r2SCAN gives yttrium indium gallium sulfide (Y2InGaS6) (No. 187) (external pressure of 4.5 GPa) a (V − V0)/V0 of -5.037 %.
PET-OMat-S (machine-learned potential) gives Ti4CoAl7 intermetallic (No. 47) (remark: not the ground state) a formation energy of -0.41 eV/atom.